r2SCAN+D3(BJ) gives VReS2Te2 (space group P-6m2) (constrained to the MoReS2Te2 lattice) an average distance from each atom to its closest neighbor of 2.535 Å and a ⟨d⟩ from the V site to its 6 NNs of 2.657 Å.
DFT (PBEsol) gives MgCdTe2 (space group P3m1) (+1.5% biaxial strain in the (0001) plane, other dimensions held) an average distance from each atom to its closest neighbor of 2.823 Å, a shortest Mg–neighbor distance in the first coordination shell of 2.818 Å and a distance from magnesium to the furthest atom in its first coordination sphere of 2.820 Å.
DFT (PBEsol) gives ordered In0.5Ga0.5As (space group P-4m2) (constrained to the InGaSb2 lattice) an average distance from each atom to its closest neighbor of 2.706 Å and a ⟨d⟩ from the As site to its 4 NNs of 2.736 Å.
DFT (r2SCAN) gives ordered SnSe0.4Te0.6 (space group R-3m) (constrained to the Ge5Se2Te3 lattice) an average distance from each atom to its closest neighbor of 2.902 Å and a ⟨d⟩ from the Sn site to its 6 NNs of 2.916 Å.
DFT (PBE) gives ordered Hf0.25Zr0.25Ti0.5O2 (space group Pm) (ε_biax = +2% in the (001) plane, all other strains zero) an average distance from each atom to its closest neighbor of 2.006 Å, a shortest O–neighbor distance in the first coordination shell of 1.897 Å and a distance from oxygen to the furthest atom in its first coordination sphere of 2.241 Å.
DFT (PBEsol) predicts that FeCoSi4 (space group R-3m) ([1-100] axis strained by +2.4%, remaining dimensions unchanged) has an average distance from each atom to its closest neighbor of 2.328 Å, a shortest Fe–neighbor distance in the first coordination shell of 2.329 Å and a distance from iron to the furthest atom in its first coordination sphere of 2.339 Å.
DFT (PBEsol) gives In2AlPSb2 (space group I-4m2) (constrained to the In2AlAsSb2 lattice) an average distance from each atom to its closest neighbor of 2.660 Å and a ⟨d⟩ from the P site to its 4 NNs of 2.626 Å.
DFT (PBEsol) gives ordered Sn0.2Si0.3Ge0.5 (space group R3m) ([010]–[001] shear strain: +4.5%) an average distance from each atom to its closest neighbor of 2.443 Å, a shortest Ge–neighbor distance in the first coordination shell of 2.394 Å and a distance from germanium to the furthest atom in its first coordination sphere of 2.642 Å.
DFT (PBE) predicts that BaPbTi2O6 (space group Imm2) (ε_biax = -1.5% in the (001) plane, all other strains zero) has an average distance from each atom to its closest neighbor of 2.017 Å, a shortest Ti–neighbor distance in the first coordination shell of 1.840 Å and a distance from titanium to the furthest atom in its first coordination sphere of 1.979 Å.
DFT (PBE) predicts that CoCrSi2 (space group P21) (+6.75% shear strain between [001] and [010]) has an average distance from each atom to its closest neighbor of 2.304 Å, a shortest Co–neighbor distance in the first coordination shell of 2.239 Å and a distance from cobalt to the furthest atom in its first coordination sphere of 2.960 Å.
DFT (r2SCAN) gives titanium dioxide (space group Fm-3m) (constrained to the ZrO2 lattice) an average distance from each atom to its closest neighbor of 2.205 Å and a ⟨d⟩ from the Ti site to its 8 NNs of 2.205 Å.
DFT (PBEsol) predicts that Sn2Si3 (space group Imm2) (on the lattice of Ge2Si3) has an average distance from each atom to its closest neighbor of 2.309 Å and a ⟨d⟩ from the Sn site to its 4 NNs of 2.481 Å.
DFT (PBE) predicts that SnSiO4 (space group Cc) (+1.8% shear strain between [010] and [001]) has an average distance from each atom to its closest neighbor of 1.685 Å, a shortest Si–neighbor distance in the first coordination shell of 1.619 Å and a distance from silicon to the furthest atom in its first coordination sphere of 1.650 Å.
DFT (PBE) predicts that YSc6InN8 (space group C2/m) ([001] axis strained by +2.4%, remaining dimensions unchanged) has an average distance from each atom to its closest neighbor of 2.263 Å, a shortest N–neighbor distance in the first coordination shell of 2.218 Å and a distance from nitrogen to the furthest atom in its first coordination sphere of 2.410 Å.
DFT (PBE) predicts that RuNiGeSi (space group P21/m) (on the lattice of CoNiGeSi) has an average distance from each atom to its closest neighbor of 2.308 Å and a ⟨d⟩ from the Ru site to its 6 NNs of 2.405 Å.
DFT (PBEsol) predicts that Li12Bi4SO11 (space group Amm2) (constrained to the Li12Au4SO11 lattice) has an average distance from each atom to its closest neighbor of 1.928 Å and a ⟨d⟩ from the Bi site to its 4 NNs of 2.252 Å.
DFT-LDA gives a free-standing 2D crystal of triniobium octachloride an average distance from each atom to its closest neighbor of 2.433 Å, a separation of the outermost nuclei along the surface normal of 3.407 Å, a unit-cell parameter a of 6.588 Å and an average first-shell bond length around the Cl site of 2.451 Å.
DFT (PBEsol) predicts that TiGe2O6 (space group C2) ([001] axis strained by +3%, remaining dimensions unchanged) has an average distance from each atom to its closest neighbor of 1.755 Å, a shortest Ge–neighbor distance in the first coordination shell of 1.742 Å and a distance from germanium to the furthest atom in its first coordination sphere of 1.762 Å.
DFT (PBEsol) gives a free-standing 2D crystal of HfSSe an average distance from each atom to its closest neighbor of 2.574 Å, a separation of the outermost nuclei along the surface normal of 3.019 Å, a unit-cell parameter a of 3.655 Å and a ⟨d⟩ from the Hf site to its 6 NNs of 2.596 Å.
DFT (r2SCAN) predicts that TaNb2C3 (space group Immm) ([010]–[100] shear strain: +4.5%) has an average distance from each atom to its closest neighbor of 2.230 Å, a shortest Nb–neighbor distance in the first coordination shell of 2.239 Å and a distance from niobium to the furthest atom in its first coordination sphere of 2.250 Å.
DFT (PBEsol) gives CoAgCu (space group P3m1) ([11-20]–[0001] shear strain: +1.5%) an average distance from each atom to its closest neighbor of 2.525 Å, a shortest Ag–neighbor distance in the first coordination shell of 2.639 Å and a distance from silver to the furthest atom in its first coordination sphere of 2.739 Å.
DFT (PBE) predicts that fluorite CdF2 (space group Fm-3m) (+2.4% biaxial strain in the (111) plane, other dimensions held) has an average distance from each atom to its closest neighbor of 2.381 Å, a shortest F–neighbor distance in the first coordination shell of 2.381 Å and a distance from fluorine to the furthest atom in its first coordination sphere of 2.428 Å.
DFT (PBEsol) gives HfNiGe (space group F-43m) (on the lattice of HfNiSn) an average distance from each atom to its closest neighbor of 2.615 Å and a ⟨d⟩ from the Ge site to its 4 NNs of 2.615 Å.
DFT (PBEsol) gives a free-standing 2D crystal of indium monosulfide (uniaxially strained in-plane by +3.2%, normal to a shortest lattice vector) an average distance from each atom to its closest neighbor of 2.523 Å, a separation of the outermost nuclei along the surface normal of 5.106 Å, a shortest S–neighbor distance in the first coordination shell of 2.523 Å, a distance from sulfur to the furthest atom in its first coordination sphere of 2.540 Å and a resulting in-plane strain in the transverse direction of -0.841 %.